Simulation summary

- Zr₂Ti₃NbN₆ (Pmm2, #25): HSE06 density of states within about 0.4 eV of the Fermi level 0.341 states/eV per atom
- Zn₇Al (I4/mmm, #139), (100) surface, 7.7 Å thin film: HISS computed band gap 0.00 eV
- karrooite (magnesium dititanate), C at the O position (C(O)) (next to 2 Mg and 2 Ti), substituted fraction x = 1/30: optB88-vdW (remark: doubtful: it includes the strain energy of another functional's geometry) substitution energy 9.16 eV
- BaNiCu₂ (R3̄m, #166), (112̄0) surface, 6.2 Å thin film: BLYP computed band gap 0.00 eV
- Sr₂Sc₂Bi₂S (I4/mmm, #139): HSE06 density of states within about 0.4 eV of the Fermi level 0.832 states/eV per atom
- MgZrRhZn (F-43m), neutral Zn vacancy, 32-atom cell: TASK density of states within about 0.4 eV of the Fermi level 0.593 states/eV per atom
- BaSrTi2O6 (R3m): PBEsol mean electron mass 0.77 m_e
- Hf₂RuSi₂ (P4/mbm, #127), (100) surface, 18.8 Å thin film: r2SCAN+SOC (remark: doubtful: it includes the strain energy of another functional's geometry) surface energy 2.46 J/m2
- B19 MoRh, (100) surface, 13.1 Å thin film: HSE03 work function 4.59 eV
- ThNCl (thorium nitride chloride) (P4/nmm, #129), (101) surface, 10.5 Å thin film: HSE12+SOC ionization energy 5.74 eV
- Heusler TiCu₂Al, Co at the Al position (Co(Al)), substituted fraction x = 1/8: PBEsol (remark: doubtful) net spin moment of the cell 1.238 μB
- Y₂SeSTe (Imm2, #44): LAK (remark: doubtful: it includes the strain energy of another functional's geometry) energy of mixing from Y2Se2Te and Y2S2Te in the Immm structure 13.30 meV/atom
- ordered Zr₀.₅Ti₀.₅Se₁.₅Te₀.₅ (P3m1, #156), neutral Te on the Ti site (Te(Ti)), 54-atom supercell, elemental reference states: rVV10 defect formation energy 3.25 eV
- Ta₂Nb₄CN₅ (C2/m, #12), (100) surface, 16.9 Å thin film: r2SCAN+SOC density of states within about 0.2 eV of the Fermi level 0.318 states/eV per atom
- Hf₂MnIr (Fm3̄m, #225), Ni at the Ir position (Ni(Ir)), substituted fraction x = 1/8: r2SCAN density of states within about 0.4 eV of the Fermi level 0.244 states/eV per atom, spin polarisation near the Fermi level 8.21 %
- W2MoCrC3N (P1): PET-OMat-S (machine-learned potential) transverse speed of sound in a polycrystal 4.431 km/s, elastic Debye temperature 679.2 K
- Mg2SiO4 (Fd-3m), Zr substituting for Mg, 1 in 8: LDA (remark: doubtful: it includes the strain energy of another functional's geometry) substitution energy 3.08 eV
- NbV₂Ga₂ (C2/m, #12): HSE06 density of states within about 0.2 eV of the Fermi level 0.378 states/eV per atom
- ordered Mg₀.₂₅Cd₀.₂₅Zn₀.₅O (I4̄2m, #121), neutral Cd-site vacancy (V(Cd)), 32-site supercell: HSE06 (remark: doubtful: the cell, or its vacuum, may be too small for this result) computed widest gap near the Fermi level 1.865 eV, computed gap between filled and empty levels 1.865 eV
- MnPtNi2 (P4/mmm): PBEsol+DMFT largest lasting moment of a d shell in the paramagnet 3.683 μB, largest instantaneous moment of a d shell 3.824 μB
- Ta2NbMo8 (C2/m): HSE06 (remark: doubtful: it includes the strain energy of another functional's geometry) energy of formation -0.11 eV/atom
- ordered Sn₀.₆Ge₀.₄S₀.₄Se₁.₆ (P3̄m1, #164), Cl at the S position (Cl(S)), substituted fraction x = 1/6: PET-MAD-S 1.6 (machine-learned potential) (remark: doubtful: it includes the strain energy of another functional's geometry) substitution energy -0.39 eV
- SiTe (C2), sheet, 3 layers: HSE06+D3 cleavage energy 0.19 J/m2
- K2RuF2Cl4 (C2/m), Rb substituting for K, 1 in 8: HSE06 computed gap between filled and empty levels 2.227 eV, net spin moment of the cell 8 μB, largest spin moment on one atom 1.344 μB